tetragonal TiWO₄ in I4₁md, (1 1 0) face, film thickness 4.7 Å by HSE06 hybrid DFT (remark: doubtful: it includes the strain energy of another functional's geometry) → surface energy γ 1.03 J m-2
monoclinic AlGaSc₂N₄ in C2/m, (0 1 0) face, film thickness 7.7 Å by r²SCAN+SOC (remark: doubtful: it includes the strain energy of another functional's geometry) → surface energy γ 2.67 J m-2
hexagonal Ag₃Mg in P6₃/mmc, (0001) face, film thickness 7.1 Å by PET-OMat-S (machine-learned potential) → surface energy γ 0.77 J m-2
Ta6Nb in C2/m, (100) surface, 5.1 Å film by SevenNet-l3i5 (machine-learned potential) → surface energy γ 2.18 J m-2
rhombohedral Sc₂Y₃ in R3̄m, (112̄0) face, film thickness 6.8 Å by WC (remark: doubtful: it includes the strain energy of another functional's geometry) → surface energy γ 1.33 J m-2
tetragonal LaBa₃O₄ in I4/mmm, (1 0 0) face, film thickness 8.0 Å by r2SCAN meta-GGA → surface energy γ 0.44 J m-2
monoclinic potassium tetraiodoaurate(III) (KAuI₄) in P2₁/c, (0 0 1) face, film thickness 6.8 Å by GGA-PBEsol → surface energy γ 0.11 J m-2
WPd4 in I4/m, (001) surface, 5.7 Å film by r²SCAN+SOC (remark: doubtful: it includes the strain energy of another functional's geometry) → surface energy γ 2.26 J m-2
cubic Rh₃Pu in Pm3̄m, (1 1 1) face, film thickness 11.4 Å by SCAN+rVV10 (remark: doubtful: it includes the strain energy of another functional's geometry) → surface energy γ 2.35 J m-2
tetragonal Au₄Ca₅Ge in P4/mmm, (1 1 0) face, film thickness 10.0 Å by PET-OMat-S (machine-learned potential) → surface energy γ 0.50 J m-2
orthorhombic Mo₈WNb₃ in Immm, (0 0 1) face, film thickness 14.2 Å by MACE-MPA-0 (machine-learned potential) → surface energy γ 3.49 J m-2
orthorhombic Zn₃AgRh₂ in Cmmm, (0 1 0) face, film thickness 6.3 Å by GGA-PBEsol → surface energy γ 1.81 J m-2
orthorhombic YGe₃ in Cmcm, (1 1 0) face, film thickness 11.8 Å by GGA-PBEsol → surface energy γ 1.25 J m-2
Co2PdNi3 in C2/m, (100) surface, 8.2 Å film by GGA-PBEsol → surface energy γ 2.16 J m-2
monoclinic Pd₂Pt₃Ba₈ in C2/m, (1 1 0) face, film thickness 22.9 Å by GGA-PBEsol → surface energy γ 0.46 J m-2
orthorhombic NiCoZrHf in Amm2, (1 1 0) face, film thickness 6.3 Å by HSE06 hybrid DFT (remark: doubtful: it includes the strain energy of another functional's geometry) → surface energy γ 1.94 J m-2
Y3Te2Se in I4/mmm, (110) surface, 8.9 Å film by PET-MAD-S 1.6 (machine-learned potential) → surface energy γ 0.40 J m-2
orthorhombic NiBaGe in Cmce, (0 0 1) face, film thickness 3.9 Å by r²SCAN+rVV10 → surface energy γ 1.10 J m-2
tetragonal AlNi₂Hf₂Sb in I4̄2d, (1 0 0) face, film thickness 10.5 Å by HISS+SOC (remark: doubtful: it includes the strain energy of another functional's geometry) → surface energy γ 2.18 J m-2
hexagonal PtTi₆Te₂ in P6̄2m, (101̄0) face, film thickness 18.7 Å by GGA-PBEsol → surface energy γ 1.46 J m-2
Sc3Ru2Ni in P4/mmm, (110) surface, 6.7 Å film by vdW-DF3-opt2 (remark: doubtful: it includes the strain energy of another functional's geometry) → surface energy γ 2.11 J m-2
tetragonal Ta₄GeSi in P4/mcc, (1 0 1) face, film thickness 7.9 Å by GGA-PBEsol → surface energy γ 2.61 J m-2
tetragonal Ga₄Co₅Fe in P4/mmm, (1 1 0) face, film thickness 6.0 Å by HSE06 hybrid DFT (remark: doubtful: it includes the strain energy of another functional's geometry) → surface energy γ 1.20 J m-2
tetragonal Bi₄CuAu₅ in I4, (1 1 0) face, film thickness 18.2 Å by DFT-LDA (remark: doubtful: it includes the strain energy of another functional's geometry) → surface energy γ 0.80 J m-2
cubic FeCo in Pm3̄m, (1 1 0) face, film thickness 9.9 Å by TM (remark: doubtful: it includes the strain energy of another functional's geometry) → surface energy γ 2.96 J m-2
tetragonal AuPt₂ in I4/mmm, (1 0 0) face, film thickness 8.4 Å by EAM (force field) → surface energy γ 1.17 J m-2
CaCu2In in Pmma, (001) surface, 7.2 Å film by HSE06 hybrid DFT (remark: doubtful: it includes the strain energy of another functional's geometry) → surface energy γ 0.70 J m-2
orthorhombic AlRu₃Sc₂ in Cmmm, (0 1 0) face, film thickness 19.7 Å by GGA-PBEsol → surface energy γ 2.08 J m-2
tetragonal Cd₂BeSeTe₂ in I4̄m2, (1 0 0) face, film thickness 8.5 Å by GGA-PBEsol → surface energy γ 0.32 J m-2
tetragonal CdPb₂SSe₂ in I4mm, (1 0 0) face, film thickness 8.4 Å by GGA-PBEsol → surface energy γ 0.28 J m-2
tetragonal In₅ZnMg₄ in P4/mmm, (1 1 0) face, film thickness 6.7 Å by HSE06 hybrid DFT (remark: doubtful: it includes the strain energy of another functional's geometry) → surface energy γ 0.62 J m-2
monoclinic La₅BaSb₆ in C2/m, (0 1 0) face, film thickness 6.9 Å by r2SCAN meta-GGA → surface energy γ 1.05 J m-2